Calculated properties

crystal	case	theory	remark	result	experiment
rhombohedral InF3(01-12)/trigonal MgAl2C2(0001) heterojunction	-	r²SCAN+rVV10 with HSE06 band edges	-	valence band lineup (film measured from the substrate) -5.99 eV; conduction band lineup (film measured from the substrate) -2.08 eV	-
Er3Si5/Si interface with Er3Si5(11-21) ∥ Si(001)	-	r2SCAN	an idealized interface; this method failed its lab check	n-type SBH 0.58 eV; SBH for holes 0.20 eV	-
4H-SiC(0001) channel with a SiO2 dielectric	-	r²SCAN with dielectric-dependent hybrid r²SCAN band edges	a learned potential made the glass; this method missed its lab check	valence band offset (hole barrier) 3.58 eV; IPE threshold 6.08 eV	the interface of SiO2 with SiC (4H): valence band offset = 2.9 eV (SiC's edge is the higher, (0001) face, internal photoemission)
film of Ir(001) on spinel-type ZnGa2O4(001)	-	r²SCAN+rVV10	this method failed a lab check: a work of adhesion's change between two substrates	work of separation 1.56 J/m2; min(W_sep, 2γ_metal) 1.56 J/m2; equilibrium wetting angle θeq 124 °	-
In0.25Al0.75As/In0.875Al0.125P on GaAs0.875Sb0.125(001)	-	HSE06 with spin–orbit coupling	-	conduction band lineup (second layer measured from the first layer) -0.282 eV; valence band lineup (first layer measured from the second layer) 0.106 eV; theoretical band gap Eg of the first layer 1.880 eV; theoretical band gap Eg of the second layer 1.703 eV	-
Si(110) contacted by Y3Si5, with Se segregation	-	r2SCAN	-	interfacial energy γ 0.68 J/m2	-
fcc Pd(110) with an orthorhombic Nb2B3(010) overlayer	-	r²SCAN+rVV10	-	work of separation 4.82 J/m2; shortest interfacial contact distance 2.22 Å; interfacial contact potential -0.89 eV	-
rhombohedral B6As(10-11)/monoclinic LuTaO4(010) heterojunction	-	r²SCAN+rVV10 with HSE06 band edges	-	valence band lineup (film measured from the substrate) 2.83 eV; conduction band lineup (film measured from the substrate) 0.52 eV	-
Ge(001) contacted by InP3	-	r2SCAN	-	interfacial energy γ 0.84 J/m2	-
Ba0.5Sr0.5Zr0.75Ti0.25O3/KSb0.25Nb0.75O3 heterojunction on a (001) KTaO3 substrate	-	a dielectric-dependent hybrid with spin–orbit coupling	-	valence band lineup (first layer measured from the second layer) -0.273 eV; theoretical band gap Eg of the first layer 4.603 eV; theoretical band gap Eg of the second layer 3.187 eV	-
R-3 Pd20Te7(11-20) on C2/m Lu2Si2O7(110)	-	r²SCAN+rVV10	-	shortest interfacial contact distance 2.18 Å; potential step due to the interface dipole 0.14 eV	-
cubic ZnS(110)/tetragonal BaAu2O4(112) heterojunction	-	r²SCAN+rVV10 with HSE06 band edges	-	valence band lineup (film measured from the substrate) 0.50 eV; conduction band lineup (film measured from the substrate) 0.90 eV	-
film of Fe(110) on Hf-terminated orthorhombic perovskite-type SrHfO3(010)	-	r²SCAN+rVV10	-	interface distance d_int 2.02 Å	-
c-BN(110) contacted by YSe	-	r2SCAN	-	interfacial energy γ 2.88 J/m2	-
α-Ta(110) on top of trigonal Li2ZrF6(10-10)	-	r²SCAN+rVV10 with HSE06 band edges	this method failed a lab check: a barrier's change between two metals on one substrate	Ec − EF at the interface 1.35 eV; EF − Ev at the interface 7.63 eV	-
PbHf0.5Zr0.5O3/LaLuO3 heterojunction on a (001) PbHf0.5Zr0.5O3 substrate	-	a dielectric-dependent hybrid with spin–orbit coupling	-	valence band lineup (first layer measured from the second layer) 0.342 eV; theoretical band gap Eg of the first layer 3.490 eV; theoretical band gap Eg of the second layer 6.608 eV	-
ZnO(0001) contacted by TiNi3	-	r²SCAN with HSE06 band edges	this method failed its lab check	Ec − EF at the interface -1.07 eV; EF − Ev at the interface 3.57 eV	-
Pmmm KAuO2(010) on Fdd2 Sr3As4(110)	-	r²SCAN+rVV10	-	work of separation 0.58 J/m2; shortest interfacial contact distance 2.57 Å; potential step due to the interface dipole -2.19 eV	-
P63/mmc GaSe(0001) on P4/nmm CaHCl(001)	-	r²SCAN+rVV10	-	work of separation 0.18 J/m2; shortest interfacial contact distance 3.53 Å; potential step due to the interface dipole 0.05 eV	-
monoclinic V2O5(001) with a tetragonal TaTe4(100) overlayer	-	r²SCAN+rVV10	-	shortest interfacial contact distance 3.18 Å; potential step due to the interface dipole -2.40 eV	-
Hg0.3125Zn0.4375Mg0.25S/AlAs0.1875P0.5625Sb0.25 heterojunction on a (110) In0.5625Ga0.4375P substrate	-	HSE06 with spin–orbit coupling	-	valence band lineup (first layer measured from the second layer) -1.152 eV; theoretical band gap Eg of the first layer 2.137 eV; theoretical band gap Eg of the second layer 1.569 eV	-
Ir(111) on Ta-ended Ta2AlC(0001) (211 MAX structure)	-	r²SCAN+rVV10	-	interface distance d_int 2.27 Å	-
B2 VTc(110) on top of cubic ZnGa2O4(110)	-	r²SCAN+rVV10 with HSE06 band edges	this method failed a lab check: a barrier's change between two metals on one substrate	Ec − EF at the interface 1.13 eV; EF − Ev at the interface 3.29 eV	-
Fm-3m CoSi2(111) on P63/mmc Zr2InN(0001)	-	r²SCAN+rVV10	-	work of separation 4.17 J/m2; shortest interfacial contact distance 2.56 Å; interfacial contact potential 0.62 eV	-
film of Bi(0001) on anti-CdI2-type Nb2C(01−11)	-	r²SCAN+rVV10	-	work of separation 1.59 J/m2; min(W_sep, 2γ_metal) 0.62 J/m2; equilibrium wetting angle θeq 0 °; interface distance d_int 2.20 Å	-
β-Ga2O3(010) contacted by PdCu	-	r²SCAN with HSE06 band edges	this method failed its lab check	Ec − EF at the interface 1.55 eV; EF − Ev at the interface 2.63 eV	-
cubic Si(110) with a monoclinic HfSe3(001) overlayer	-	r²SCAN+rVV10	-	work of separation 1.73 J/m2; shortest interfacial contact distance 2.24 Å; potential step due to the interface dipole -0.01 eV	-
GaN channel with a BN0.27O1.09 dielectric	-	r²SCAN with hybrid band edges	a learned potential made the glass; this method failed a lab check: barrier for electrons	conduction band offset (insulator relative to the semiconductor) 4.273 eV	-
Pm-3m HfIr3(100) on Pnma ZrPtGe(100)	-	r²SCAN+rVV10	-	work of separation 5.47 J/m2; shortest interfacial contact distance 2.49 Å; interfacial contact potential 1.52 eV	-
substitutional Fe impurity (Al or Ga site) at the Al0.25Ga0.75N/GaN(0001) interface	2.85×10¹⁴ cm⁻²	r2SCAN	-	energy for Ga-site substitution in the GaN interior with respect to the main interfacial site 0.01 eV; energy to move the impurity from the main interface site to the Ga site in the fifth GaN atomic layer 0.01 eV; energy relative to the main interface site (Ga site, third atomic layer of GaN) 0.01 eV; energy with respect to the main interfacial site when replacing gallium in the first atomic layer of GaN 0.01 eV; energy at the Ga site in the second atomic layer of Al0.25Ga0.75N relative to the main interface site 0.00 eV; energy for Al-site substitution in the Al0.25Ga0.75N interior with respect to the main interfacial site 0.02 eV	-
6H-SiC(0001) contacted by Pd5In3	-	r2SCAN	-	interfacial energy γ 1.35 J/m2	-
film of La(111) on CuAl2-type W2B(101)	-	r²SCAN+rVV10	-	work of separation 3.53 J/m2; min(W_sep, 2γ_metal) 1.70 J/m2; equilibrium wetting angle θeq 0 °; interface distance d_int 2.15 Å	-